a-In-Ga-O (cation ratio In:Ga = 1:1), Ga atom (bonded to 5 O; 3.43 Å from the defect) at interstitial H (charge -1; as a hydroxyl; nearest metals Ga at 2.4 Å, In at 2.5 Å, In at 2.6 Å, Ga at 3.1 Å and In at 3.2 Å) / r2SCAN (remark: such values missed their lab check; a learned potential made the glass; metals trap two of the electrons, and in HSE06 such forms are almost never as stable as charge +1; includes a lasting rearrangement of the glass) / ⁷¹Ga quadrupolar coupling constant C_Q 7.6 MHz / η<sub>Q</sub> 0.88
amorphous In-Ga-Zn oxide (In:Ga:Zn = 1:4:1), Ga atom (bonded to 4 O; 3.10 Å from the defect) at interstitial H (charge +1; as a hydroxyl; nearest metals Ga at 2.3 Å, Ga at 2.4 Å, Zn at 2.5 Å, Zn at 2.6 Å and Ga at 3.1 Å) / LAK on r²SCAN geometries (remark: such values missed their lab check; a learned potential made the glass) / ⁷¹Ga quadrupolar coupling constant C_Q -18.5 MHz
a-Ga-Zn-O (cation ratio Ga:Zn = 2:1), Ga atom (bonded to 4 O; 2.90 Å from the defect) at interstitial H (charge -1; as H on metal; nearest metals Ga at 1.6 Å, Zn at 2.1 Å, Zn at 2.8 Å, Ga at 2.9 Å and Zn at 3.5 Å) / r2SCAN (remark: such values missed their lab check; a learned potential made the glass; usually not the lowest form at this charge; includes a lasting rearrangement of the glass; the sign means little, as η is near 1) / ⁷¹Ga quadrupolar coupling constant C_Q -19.9 MHz / η<sub>Q</sub> 0.90
a-Ga-Zn-O (cation ratio Ga:Zn = 5:1), Ga atom (bonded to 4 O; 3.95 Å from the defect) at an O vacancy holding one H (charge +1; as H on metal; the missing O was bonded to 3 Ga; nearest metals Ga at 1.6 Å, Ga at 1.9 Å, Ga at 2.3 Å, Ga at 3.2 Å and Ga at 3.6 Å) / LAK on r²SCAN geometries (remark: such values missed their lab check; a learned potential made the glass; includes a lasting rearrangement of the glass) / ⁷¹Ga quadrupolar coupling constant C_Q -13.5 MHz
a-Ga-Zn-O (cation ratio Ga:Zn = 1:1), Ga atom (bonded to 4 O; 3.52 Å from the defect) at an O vacancy with one H 2.5 Å away (charge -1; as H on metal; the missing O was bonded to 1 Ga and 2 Zn; the metals nearest to the vacant site are Ga at 1.6 Å, Zn at 1.7 Å, Zn at 2.2 Å, Ga at 2.9 Å and Ga at 3.3 Å) / LAK on r²SCAN geometries (remark: such values missed their lab check; a learned potential made the glass; metals trap two of the electrons) / ⁷¹Ga quadrupolar coupling constant C_Q 13.8 MHz
am-Ga<sub>2</sub>O<sub>3</sub>, Ga atom (bonded to 4 O at 1.81 to 1.90 Å), melt-quench model no. 5, without defects / r2SCAN (remark: such values missed their lab check; a learned potential made the glass) / ⁷¹Ga quadrupolar coupling constant C_Q -24.8 MHz / η<sub>Q</sub> 0.59
a-In-Ga-O (cation ratio In:Ga = 1:5), Ga atom (bonded to 4 O; 2.88 Å from the defect) at an O vacancy (charge +2; the missing O was bonded to 2 Ga; nearest metals Ga at 2.7 Å, Ga at 2.7 Å, Ga at 2.9 Å, Ga at 2.9 Å and Ga at 3.4 Å) / HSE06 on r²SCAN geometries (remark: such values missed their lab check; a learned potential made the glass; includes a lasting rearrangement of the glass) / ⁷¹Ga quadrupolar coupling constant C_Q -25.3 MHz
a-In–Ga–Zn–O with cation ratio In:Ga:Zn = 1:1:4, Ga atom (bonded to 4 O and 1 H; to 5 O without the defect; 1.88 Å from the defect) at an O vacancy holding one H (charge +1; as H on metal; the missing O was bonded to 2 Ga and 2 Zn; nearest metals Ga at 1.8 Å, Ga at 1.9 Å, Zn at 2.5 Å, Zn at 2.7 Å and Zn at 3.3 Å) / LAK on r²SCAN geometries (remark: such values missed their lab check; a learned potential made the glass; includes a lasting rearrangement of the glass) / ⁷¹Ga quadrupolar coupling constant C_Q 17.1 MHz
amorphous In-Ga-Zn oxide (In:Ga:Zn = 1:3:6), Ga atom (bonded to 4 O; 2.93 Å from the defect) at an O vacancy holding one H (charge +1; as H on metal; the missing O was bonded to 1 Ga and 3 Zn; nearest metals Zn at 1.8 Å, Zn at 1.8 Å, Zn at 2.7 Å, Zn at 2.9 Å and Ga at 2.9 Å) / r2SCAN (remark: such values missed their lab check; a learned potential made the glass; includes a lasting rearrangement of the glass) / ⁷¹Ga quadrupolar coupling constant C_Q -16.0 MHz / η<sub>Q</sub> 0.68
a-In-Ga-O (cation ratio In:Ga = 3:1), Ga atom (neighbours O at 1.84, 1.87, 1.91, 2.01 and 2.10 Å; nearest metal In at 3.04 Å; 2.38 Å from the defect) at an O vacancy (charge +2; the missing O was bonded to 3 In and 1 Ga; nearest metals In at 2.1 Å, Ga at 2.4 Å, In at 2.5 Å, In at 2.7 Å and Ga at 3.3 Å) / LAK on r²SCAN geometries (remark: such values missed their lab check; a learned potential made the glass) / ⁷¹Ga quadrupolar coupling constant C_Q -18.4 MHz / η<sub>Q</sub> 0.56
a-In-Ga-O (cation ratio In:Ga = 1:2), Ga atom (bonded to 6 O at 1.92 to 2.16 Å), melt-quench model no. 8, without defects / r2SCAN (remark: such values missed their lab check; a learned potential made the glass) / ⁷¹Ga quadrupolar coupling constant C_Q 16.2 MHz / η<sub>Q</sub> 0.12
a-In–Ga–Zn–O with cation ratio In:Ga:Zn = 2:3:1, Ga atom (bonded to 4 O; 3.24 Å from the defect) at an O vacancy (charge +2; the missing O was bonded to 1 In and 2 Ga; nearest metals Ga at 1.9 Å, Ga at 2.3 Å, In at 2.5 Å, In at 3.0 Å and Ga at 3.2 Å) / LAK on r²SCAN geometries (remark: such values missed their lab check; a learned potential made the glass) / ⁷¹Ga quadrupolar coupling constant C_Q 23.8 MHz
a-In-Ga-O (cation ratio In:Ga = 2:1), Ga atom (bonded to 5 O at 1.84 to 2.08 Å), melt-quench model no. 6, without defects / HSE06 on r²SCAN geometries (remark: such values missed their lab check; a learned potential made the glass) / ⁷¹Ga quadrupolar coupling constant C_Q 10.6 MHz
InGaZnO<sub>4</sub> (amorphous, quench rate = 3 K/ps), Ga atom (bonded to 4 O; 2.72 Å from the defect) at an O vacancy (charge +2; the missing O was bonded to 3 Ga; nearest metals Ga at 1.6 Å, Ga at 2.1 Å, Ga at 2.7 Å, Ga at 2.7 Å and In at 3.2 Å) / HSE06 on r²SCAN geometries (remark: such values missed their lab check; a learned potential made the glass; includes a lasting rearrangement of the glass) / ⁷¹Ga quadrupolar coupling constant C_Q -10.7 MHz
a-In–Ga–Zn–O with cation ratio In:Ga:Zn = 4:1:1, Ga atom (bonded to 4 O; 3.34 Å from the defect) at interstitial H (charge -1; as H on metal; nearest metals Ga at 1.6 Å, In at 2.8 Å, In at 3.1 Å, In at 3.3 Å and Ga at 3.3 Å) / HSE06 on r²SCAN geometries (remark: such values missed their lab check; a learned potential made the glass; usually not the lowest form at this charge) / ⁷¹Ga quadrupolar coupling constant C_Q -27.0 MHz
amorphous In-Ga-Zn oxide (In:Ga:Zn = 3:2:1), Ga atom (bonded to 6 O; 3.81 Å from the defect) at an O vacancy holding one H (charge +1; as H on metal; the missing O was bonded to 2 In, 1 Ga and 1 Zn; nearest metals Ga at 1.8 Å, Zn at 2.1 Å, In at 2.2 Å, In at 2.5 Å and In at 3.4 Å) / LAK on r²SCAN geometries (remark: such values missed their lab check; a learned potential made the glass) / ⁷¹Ga quadrupolar coupling constant C_Q 16.7 MHz
a-In–Ga–Zn–O with cation ratio In:Ga:Zn = 1:2:1, Ga atom (bonded to 4 O at 1.82 to 1.88 Å) (the higher in coupling of 2 such), melt-quench model no. 7, without defects / r2SCAN (remark: such values missed their lab check; a learned potential made the glass) / ⁷¹Ga quadrupolar coupling constant C_Q 18.3 MHz / η<sub>Q</sub> 0.14
a-Ga-Zn-O (cation ratio Ga:Zn = 1:2), Ga atom (bonded to 4 O; 3.84 Å from the defect) at an O vacancy (charge 0; the missing O was bonded to 1 Ga and 3 Zn; nearest metals Zn at 1.5 Å, Ga at 1.7 Å, Zn at 2.2 Å, Zn at 2.2 Å and Zn at 3.3 Å) / r2SCAN (remark: such values missed their lab check; a learned potential made the glass) / ⁷¹Ga quadrupolar coupling constant C_Q 13.2 MHz / η<sub>Q</sub> 0.74